## TiHf3Se8 in P2/m, 2D sheet, 1L
HSEsol results
remark: doubtful: this k-mesh is coarse for a metal
ionization potential: 5.9 eV

## KNaLaNbO5 in P4/nmm, (100) surface, 5.8 Å film
r2SCAN+rVV10 results
ionization potential: 5.4 eV

## HgPb2O2Cl2 in C2/m, (110) slab, 3.7 Å thin film
DFT (LDA) results
ionization potential: 5.8 eV

## antifluorite Mg2Si, (311) slab, 22.9 Å thin film
rSCAN results
ionization potential: 3.9 eV

## LiKS in P63/mmc, (11-20) slab, 4.2 Å thin film
r2SCAN+D3(BJ)-ATM results
ionization potential: 3.7 eV

## GaAuBa in P213, (001) slab, 6.9 Å thin film
HISS results
ionization potential: 2.9 eV

## half-Heusler ZnLiAs, (110) slab, 12.5 Å thin film
HISS+SOC results
ionization potential: 4.6 eV

## SrCaHgAs2 in Cmc21, (010) surface, 17.0 Å film
DFT-PBEsol results
ionization potential: 2.7 eV

## Hf3S2SeTe3 in R3, 2D sheet, 1L
DFT (r2SCAN) results
ionization potential: 4.9 eV

## HgAg2SiSeTe3 in Cm, (010) slab, 4.4 Å thin film
HISS results
ionization potential: 5.8 eV

## GaInSe2 in P3m1, 2D sheet, layer count 3
r2SCAN+D3(BJ) results
remark: doubtful
ionization potential: 5.6 eV

## HgCdAsBr in Pmma, 2D sheet, 1L
SG4 results
ionization potential: 5.4 eV

## Cs2HgF4 in I4/mmm, (001) surface, 21.4 Å film
hybrid DFT (HSE06) results
ionization potential: 6.1 eV

## InAgSeTe in Cc, (010) slab, 8.8 Å thin film
WC results
ionization potential: 5.2 eV

## Ge3Si in P21/m, (001) surface, 13.0 Å film, hydrogen-capped
DFT (r2SCAN) results
ionization potential: 4.5 eV

## PtS2 in R-3m, 2D sheet, layer count 3
TASK results
ionization potential: 6.0 eV